At the transition-state theory on RPBE//r2SCAN+rVV10 level, the reaction O-GeCl3* + H2O → O-GeCl2(OH)* + HCl (co-reactant's ligand exchange; following O-H* + GeCl4 → O-GeCl3* + HCl; the grafted Ge is bonded to one O of the surface) on hydroxylated α-cristobalite SiO2(101) (single silanols, 4.9 OH/nm²) (1.63 nm² supercell) (remark: r2SCAN+rVV10 missed its lab check on barriers) shows a common logarithm of the reaction rate in s⁻¹ per open site under 1 Torr of reactant gas at 100 °C of -9.5, a common logarithm of the reaction rate in s⁻¹ per open site under 1 Torr of reactant gas at 200 °C of -7.5, a common logarithm of the reaction rate in s⁻¹ per open site under 1 Torr of reactant gas at 300 °C of -6.2, a common logarithm of the reaction rate in s⁻¹ per open site under 1 Torr of reactant gas at 400 °C of -5.2, a log10 of the first-order rate constant in s⁻¹ for barrier crossing from the adsorbed state at 100 °C of -3.1 and a log10 of the first-order rate constant in s⁻¹ for barrier crossing from the adsorbed state at 200 °C of -0.2.

According to transition-state theory on RPBE//r2SCAN+rVV10, the reaction GeH3SiH3(g) + H* → SiH3* + GeH4(g) (exchange with a surface group; the two bonds swap partners) at a surface Ge atom on H-terminated Ge(110) (1.36 nm² surface cell) (remark: not checked against measurements) has a common logarithm of the barrier-crossing frequency per free site, in s⁻¹, from the gas at 1 Torr and 300 °C of -19.0, a common logarithm of the barrier-crossing frequency per free site, in s⁻¹, from the gas at 1 Torr and 400 °C of -15.8 and a common logarithm of the barrier-crossing frequency per free site, in s⁻¹, from the gas at 1 Torr and 500 °C of -13.4.

At the transition-state theory on RPBE//r2SCAN+rVV10 level, the reaction SiH2Br2(g) → SiH2Br* + Br* (dissociative adsorption) at two neighbouring rebonded atoms at a step's foot (bare Si and bare Si) on stepped Si(001)-(2×1) with rebonded SB steps, H-terminated except at the reaction site (4.73 nm² surface cell) (remark: r2SCAN+rVV10 missed its lab check on barriers; a lower path may exist) shows a common logarithm of the barrier-crossing frequency per free site, in s⁻¹, from the gas at 1 Torr and 400 °C of -0.4, a common logarithm of the barrier-crossing frequency per free site, in s⁻¹, from the gas at 1 Torr and 600 °C of -0.1, a common logarithm of the barrier-crossing frequency per free site, in s⁻¹, from the gas at 1 Torr and 800 °C of 0.2 and a common logarithm of the barrier-crossing frequency per free site, in s⁻¹, from the gas at 1 Torr and 1000 °C of 0.4.